DFT results

When the neutral Zn vacancy in zinc-blende ZnPo (in the polonium-rich limit, using a cell of 32 atoms) is calculated with r2SCAN+D3(BJ)-ATM, the defect formation energy is 0.97 eV.

When neutral Cu at an interstitial site in Sn$_{3}$VS$_{6}$Se$_{2}$ in Cm (24-atom host supercell, chemical potentials taken from the elemental phases) is calculated with HSE (remark: doubtful: it includes the strain energy of another functional's geometry), the defect formation energy is -1.48 eV.

When a neutral N self-interstitial in Sc$_{5}$Y$_{3}$N$_{8}$ in Cm (32-atom host supercell, chemical potentials taken from the elemental phases) is calculated with BEEF-vdW (remark: doubtful: it includes the strain energy of another functional's geometry), the defect formation energy is 2.81 eV.

When the neutral Ti vacancy (site 2 of 3) in TaTi$_{5}$N$_{6}$ in C2/m (36-atom host supercell, chemical potentials taken from the elemental phases) is calculated with WC (remark: doubtful: it includes the strain energy of another functional's geometry), the defect formation energy is 3.24 eV.

When a neutral Au-on-Ga antisite defect in GaAuSc in P6$_{3}$/mmc (36-atom host supercell, chemical potentials taken from the elemental phases) is calculated with BEEF-vdW (remark: doubtful: it includes the strain energy of another functional's geometry), the defect formation energy is 0.31 eV.

When a neutral Pt-on-Ta antisite defect in PtTa in P4/nmm (in the platinum-rich limit, using a cell of 32 atoms) is calculated with SevenNet-0 (machine-learned potential), the defect formation energy is -0.90 eV.

We ran r²SCAN on neutral He in an interstitial position in cubic Ca1 Cd1 F6 Rb2 in Fm$\bar{3}$m (40-atom cell, from the pure elements) and found that its defect formation energy is 0.49 eV.

When a neutral Hf vacancy in ScHfPd6 in P63/mmc (32-atom cell, from the pure elements) is calculated with r2SCAN+SOC (remark: doubtful: it includes the strain energy of another functional's geometry), the defect formation energy is 5.31 eV.

We ran HSE on the neutral Ga vacancy (next to 4 P) in Ga$_{2}$In$_{5}$P$_{5}$As$_{2}$ in Imm2 (28-atom host supercell, chemical potentials taken from the elemental phases) (remark: doubtful: it includes the strain energy of another functional's geometry) and found that its defect formation energy is 5.17 eV.

We ran GGA-PBEsol on neutral C at an interstitial site in GaNi$_{2}$Y in P6$_{3}$/mmc (32-atom host supercell, chemical potentials taken from the elemental phases) and found that its defect formation energy is 0.85 eV.

When the neutral O vacancy in ZnN$_{2}$O$_{6}$ in Pa$\bar{3}$ (36-atom host supercell, chemical potentials taken from the elemental phases) is calculated with revTPSS (remark: doubtful: it includes the strain energy of another functional's geometry), the defect formation energy is 0.98 eV.

When a neutral As-on-In antisite (site 2 of 4) in In7P3As4 in Imm2 (28-atom cell, from the pure elements) is calculated with PET-OMat-S (machine-learned potential), the defect formation energy is 1.45 eV.

When a neutral Y-on-Mg antisite in CaMgY2 in P4mm (32-atom cell, from the pure elements) is calculated with r²SCAN, the defect formation energy is 0.66 eV.

We ran r²SCAN on the neutral Ir vacancy (site 2 of 2) in PtIr$_{3}$ in I4/mmm (in the platinum-rich limit, using a cell of 32 atoms) and found that its defect formation energy is 1.13 eV.

We ran GGA-PBEsol on the neutral Pd vacancy in PdRbCsS$_{2}$ in Imm2 (35-atom host supercell, chemical potentials taken from the elemental phases) and found that its defect formation energy is 2.77 eV.

When a neutral La-on-Ba antisite defect in RuLaBa$_{2}$O$_{6}$ in R$\bar{3}$ (30-atom host supercell, chemical potentials taken from the elemental phases) is calculated with BEEF-vdW (remark: not the ground state; doubtful: it includes the strain energy of another functional's geometry), the defect formation energy is -0.89 eV.

We ran GGA-PBEsol on the neutral Pt vacancy (site 1 of 4) in ZnPt$_{9}$Sc$_{2}$ in P4/mmm (24-atom host supercell, chemical potentials taken from the elemental phases) and found that its defect formation energy is 1.87 eV.

When a neutral Ti vacancy in CaTi2Ga4 in I4/mmm (28-atom cell, from the pure elements) is calculated with r²SCAN, the defect formation energy is 1.76 eV.

We ran GGA-PBEsol on a neutral Si-on-Co antisite defect in ThCr2Si2-type Co$_{2}$SrSi$_{2}$ in I4/mmm (25-atom host supercell, chemical potentials taken from the elemental phases) and found that its defect formation energy is 1.20 eV.

We ran PET-OMat-S (machine-learned potential) on a neutral Ca-on-Ba antisite defect in PdCa$_{3}$Ba in Pm$\bar{3}$m (35-atom host supercell, chemical potentials taken from the elemental phases) and found that its defect formation energy is 0.09 eV.

We ran r2SCAN+D3(BJ)+SOC on a neutral I-on-Br antisite defect in SnCs$_{2}$Br$_{4}$I$_{2}$ in I4/mmm (36-atom host supercell, chemical potentials taken from the elemental phases) (remark: doubtful: it includes the strain energy of another functional's geometry) and found that its defect formation energy is 0.47 eV.

We ran r2SCAN+rVV10 on a neutral Fe-on-Pd antisite defect in PdFe$_{4}$Nb in F$\bar{4}$3m (24-atom host supercell, chemical potentials taken from the elemental phases) and found that its defect formation energy is 0.47 eV.

When the neutral In vacancy (site 2 of 3) in ordered Sc$_{0.5}$In$_{0.5}$N in P4mm (48-atom host supercell, chemical potentials taken from the elemental phases) is calculated with vdW-DF2 (remark: doubtful: it includes the strain energy of another functional's geometry), the defect formation energy is 2.54 eV.

When a neutral In self-interstitial in SnIn$_{2}$Mg$_{9}$ in P4/mmm (24-atom host supercell, chemical potentials taken from the elemental phases) is calculated with HSE (remark: doubtful: it includes the strain energy of another functional's geometry), the defect formation energy is 2.55 eV.

When neutral H at an interstitial site in InCa$_{3}$N$_{3}$ in P6$_{3}$/m (28-atom host supercell, chemical potentials taken from the elemental phases) is calculated with r2SCAN+D4, the defect formation energy is -0.32 eV.

We ran r2SCAN+rVV10 on a neutral In-on-Se antisite defect (site 1 of 3) in ordered InSe$_{0.75}$S$_{0.25}$ in R3m (32-atom host supercell, chemical potentials taken from the elemental phases) (remark: doubtful: it includes the strain energy of another functional's geometry) and found that its defect formation energy is 3.07 eV.

We ran r2SCAN+SOC on a neutral Y-on-La antisite in LaYAl2 in Fm-3m (32-atom cell, from the pure elements) and found that its defect formation energy is -0.02 eV.

When a neutral Cu vacancy in Ti5MoCu2 in I4/mmm (32-atom cell, from the pure elements) is calculated with r²SCAN, the defect formation energy is 1.51 eV.

When a neutral Cd-on-Sb antisite defect in CdRaSbF in P4/nmm (32-atom host supercell, chemical potentials taken from the elemental phases) is calculated with GGA-PBEsol (remark: doubtful), the defect formation energy is 1.49 eV.

When the neutral Rh vacancy (site 1 of 3) in Sn$_{3}$CuRh$_{4}$La$_{2}$ in P$\bar{4}$m2 (30-atom host supercell, chemical potentials taken from the elemental phases) is calculated with r²SCAN, the defect formation energy is 1.33 eV.

We ran SevenNet-l3i5 (machine-learned potential) on the neutral Si vacancy (site 2 of 5) in SnSi$_{5}$C$_{4}$Ge$_{2}$ in Pm (24-atom host supercell, chemical potentials taken from the elemental phases) and found that its defect formation energy is 0.53 eV.

We ran PET-OMat-S (machine-learned potential) on neutral N at an interstitial site in Co$_{4}$RhNb in F$\bar{4}$3m (24-atom host supercell, chemical potentials taken from the elemental phases) and found that its defect formation energy is 0.87 eV.